DFT results

IrRh$_{2}$CoAl$_{4}$(11$\bar{2}$0) surface in R$\bar{3}$m, 4.2 Å slab by r2SCAN -> density of electronic states g(E) within roughly 0.2 eV on either side of the Fermi level 0.530 states/eV per atom, spin polarization ratio near the Fermi energy -5.07 %, largest atomic spin magnetic moment 1.714 μB
Ti$_{2}$Nb$_{5}$Mo(1 0 0) surface in I4/mmm, 9.1 Å slab by HSE06 -> calculated energy gap 0.00 eV
Cd5S2Se3 in I-4m2, (100) surface, 8.5 Å film by r²SCAN+D3(BJ) -> surface energy σ 0.51 J m⁻²
Fe$_{9}$CoPt$_{2}$ in P4/mmm, Al replacing Fe (site 1 of 4), sublattice concentration 1/18 by PBEsol+DMFT -> highest long-lived on-site d-electron moment in the paramagnetic (PM) phase 2.361 μB, largest unscreened (instantaneous) d-shell local moment 2.656 μB
V$_{2}$RhC(11$\bar{2}$0) surface in P6$_{3}$/mmc, 7.1 Å slab by SOGGA (remark: doubtful: it includes the strain energy of another functional's geometry) -> surface energy σ 3.28 J m⁻²
Ca$_{4}$MgTe$_{5}$(11$\bar{2}$0) surface in R$\bar{3}$m, 8.8 Å slab by rSCAN -> IP 4.77 eV
Nb$_{6}$CN$_{2}$ in P312, As replacing N (site 2 of 2), sublattice concentration 1/6 by SevenNet-l3i5 (machine-learned potential) -> ΔE$_{sub}$ 3.29 eV
Ca3NiAl3Si2 in P-62m, (10-10) surface, 11.8 Å film by HISS -> calculated energy gap 0.00 eV
La$_{4}$SbTe$_{7}$ in P$\bar{4}$m2, neutral Te-site vacancy (site 3 of 5), pure-element reservoirs, 24-atom supercell by r2SCAN (remark: doubtful) -> formation enthalpy 0.23 eV
Mo$_{2}$STe$_{3}$ in Pmn2$_{1}$, 2D slab, layer count 1 by rev-vdW-DF2 (remark: doubtful) -> IP 4.92 eV
In3NP2 in I-4m2, Fe substituting for In (next to 2 N and 2 P), 1 in 15 by LDA (remark: doubtful: the moment doesn't fit the electron count, so bands are partly filled on this k-mesh) -> net spin magnetic moment per cell 4.899 μB, largest atomic spin magnetic moment 3.632 μB
La3CSb in P63/mmc by HISS -> calculated energy gap 0.00 eV
In$_{2}$Al$_{3}$P$_{4}$Sb in R3m by LAK (remark: doubtful: it includes the strain energy of another functional's geometry) -> E$_{form}$ -0.47 eV per atom
Sr$_{2}$N$_{2}$Cl(0 1 0) surface in C2/c, 8.1 Å slab by vdW-DF3-opt2 (remark: doubtful: it includes the strain energy of another functional's geometry) -> surface energy σ 0.80 J m⁻²
Fe2Pt5Ni7 in P4/mmm by PBEsol+SOC -> density of electronic states g(E) within roughly 0.4 eV on either side of the Fermi level 1.382 states/eV per atom, largest atomic spin magnetic moment 2.799 μB, maximum absolute local orbital moment 0.069 μB
Ir4Rh5Ni in P4/mmm by HSE06 -> calculated energy gap 0.00 eV
Ni14GaAl in P4/mmm, neutral Ni vacancy (site 4 of 5), 32-atom cell by r2SCAN -> density of electronic states g(E) within roughly 0.4 eV on either side of the Fermi level 0.963 states/eV per atom, spin polarization ratio near the Fermi energy -63.34 %, net spin magnetic moment per cell 16.05 μB, largest atomic spin magnetic moment 0.911 μB
Zr$_{2}$Nb$_{2}$CN$_{3}$(11$\bar{2}$0) surface in R3m, 6.4 Å slab by r²SCAN+D3(BJ)-ATM -> vacuum work function 3.16 eV
Ti$_{3}$SiO$_{8}$ in P2/m, Al replacing Si, sublattice concentration 1/4 by r2SCAN -> ΔE$_{sub}$ 0.54 eV
In$_{8}$Te$_{2}$Se$_{3}$S$_{3}$ in Cm by r²SCAN+D3(BJ)-ATM -> m$_{e}$* 0.14 m_0
orthorhombic lanthanum orthotantalate, Co replacing Ta, sublattice concentration 1/4 by r²SCAN+rVV10 (remark: doubtful: it includes the strain energy of another functional's geometry) -> ΔE$_{sub}$ 9.21 eV
Ti$_{5}$Ni$_{3}$ in P4/mmm by r²SCAN+rVV10 -> density of electronic states g(E) within roughly 0.2 eV on either side of the Fermi level 0.960 states/eV per atom
Nb$_{3}$GaC in Cmcm, neutral Nb-site vacancy (15-fold site), pure-element reservoirs, 30-atom supercell by PBEsol -> formation enthalpy 4.04 eV
SrLa2 in I4/mmm, (110) surface, 10.6 Å film by AM05 -> vacuum work function 1.53 eV